Computed values

At the HSEsol+SOC level, a (10-10)-oriented slab of Ca3IrAl3Si2 (thickness t ≈ 12 Å (ordered-cell indices), Sr substitution at the outermost Ca sites) shows an electronic density of states near the Fermi level (within about 0.2 eV) of 0.438 states/eV per atom.

At the HSE06+D3(BJ) level, Nb3Te2 in I4/mmm shows an electronic density of states near the Fermi level (within about 0.2 eV) of 0.343 states/eV per atom.

According to optB86b-vdW+SOC, Co2AgCu in I4/mmm has an electronic density of states near the Fermi level (within about 0.2 eV) of 1.125 states/eV per atom, a largest local magnetic moment (spin contribution) of 1.736 μ_B and a highest atom-resolved orbital moment mL in absolute value of 0.109 μ_B.

At the DFT-PBEsol level, InCrO2(11-20) in No. 166 (7.5 Å thick) shows an electronic density of states near the Fermi level (within about 0.2 eV) of 0.469 states/eV per atom, a spin polarisation in the vicinity of the Fermi level of 61.22 % and a largest local magnetic moment (spin contribution) of 2.385 μ_B.

At the DFT-r2SCAN level, a (0001)-oriented slab of Co (≈15 Å thick, Co → Fe substitution at the outermost Co sites) shows an electronic density of states near the Fermi level (within about 0.2 eV) of 0.801 states/eV per atom, a spin polarisation in the vicinity of the Fermi level of -61.54 % and a largest local magnetic moment (spin contribution) of 3.165 μ_B.

According to N12, Sr2LaRh in R3m has an electronic density of states near the Fermi level (within about 0.2 eV) of 0.788 states/eV per atom and a mean Fermi velocity ⟨vF⟩ of 2.471 10⁵ m/s.

According to DFT-HSE06, the (10-10) surface of Ti3Ir2NiGa3 in P-62m (12.3 Å film) has an electronic density of states near the Fermi level (within about 0.2 eV) of 0.325 states/eV per atom.

At the DFT-PBEsol level, the (010) surface of Hf3TaNb2C6 in C2/m (14.4 Å film) shows an electronic density of states near the Fermi level (within about 0.2 eV) of 0.325 states/eV per atom.

At the DFT (LDA) level, ZrTiPd(100) in No. 129 (7.9 Å thick) (remark: doubtful: the average over energy may be far from the value at the Fermi level itself, and can even change the other way) shows an electronic density of states near the Fermi level (within about 0.2 eV) of 1.196 states/eV per atom.

At the DFT-PBEsol level, a (010)-oriented slab of Co2Ni3As2 (≈11-Å-thick layer, indices in the ordered crystal's lattice basis) shows an electronic density of states near the Fermi level (within about 0.2 eV) of 1.003 states/eV per atom, a spin polarisation in the vicinity of the Fermi level of -29.80 % and a largest local magnetic moment (spin contribution) of 1.348 μ_B.

According to DFT-PBEsol, a (0001)-oriented slab of Cr2Mn (around 12 Å thick, {111} surface in the parent cubic setting, substitutional W on the outermost Cr sites) has an electronic density of states near the Fermi level (within about 0.2 eV) of 1.136 states/eV per atom, a spin polarisation in the vicinity of the Fermi level of 23.08 % and a largest local magnetic moment (spin contribution) of 0.870 μ_B.

According to rev-vdW-DF2, the (10-10) surface of La3CSb in P63/mmc (18.1 Å film) has an electronic density of states near the Fermi level (within about 0.2 eV) of 1.101 states/eV per atom.

At the DFT (LDA) level, the (110) surface of Co5InAl4 in P4/mmm (8.0 Å film) shows an electronic density of states near the Fermi level (within about 0.2 eV) of 0.893 states/eV per atom.

According to DFT-PBEsol, a (11-20) film of SrNiSi2 (about 10 Å thick (on the ordered crystal's own axes), with Pt for the outermost Ni) (remark: doubtful) has an electronic density of states near the Fermi level (within about 0.2 eV) of 0.423 states/eV per atom.

According to r²SCAN+D3(BJ), Zr3Se(110) in No. 82 (7.8 Å thick) has an electronic density of states near the Fermi level (within about 0.2 eV) of 0.937 states/eV per atom.

According to TM, PtB(100) in No. 139 (5.7 Å thick) (remark: doubtful) has an electronic density of states near the Fermi level (within about 0.2 eV) of 0.262 states/eV per atom.

At the DFT-PBEsol level, Ti3Al7(110) in No. 12 (11.2 Å thick) shows an electronic density of states near the Fermi level (within about 0.2 eV) of 0.522 states/eV per atom.

According to HSE12s, ZrV3C4 in R-3m has an electronic density of states near the Fermi level (within about 0.2 eV) of 0.386 states/eV per atom.

At the r²SCAN+rVV10 level, CaCo2Si2N(100) in No. 139 (7.4 Å thick) shows an electronic density of states near the Fermi level (within about 0.2 eV) of 0.536 states/eV per atom.

At the DFT-HSE06 level, AgAl(100) in No. 12 (12.2 Å thick) shows an electronic density of states near the Fermi level (within about 0.2 eV) of 0.312 states/eV per atom.

At the DFT-PBEsol level, a (10-10)-oriented slab of TaW6 (around 10 Å thick, {541} surface in the parent cubic setting, substitutional Mo on the outermost W sites) shows an electronic density of states near the Fermi level (within about 0.2 eV) of 0.688 states/eV per atom.

According to DFT-PBEsol, the (110) surface of ScPd2Ga in Fm-3m (6.7 Å film) has an electronic density of states near the Fermi level (within about 0.2 eV) of 0.644 states/eV per atom.

At the SG4 level, a (100)-oriented slab of BaPdSn3 (around 10 Å in thickness) (remark: doubtful) shows an electronic density of states near the Fermi level (within about 0.2 eV) of 0.449 states/eV per atom.

According to DFT-HSE06, YZrN2 in No. 166 has an electronic density of states near the Fermi level (within about 0.2 eV) of 0.203 states/eV per atom and a mean Fermi velocity ⟨vF⟩ of 9.462 10⁵ m/s.